DFT results

Ta2C(0001) (P-3m1) on BP(111)B (F-43m), lattice match 2 by r2SCAN+rVV10 (remark: this method failed a lab check: work of separation) => work of separation W_sep 4.16 J/m2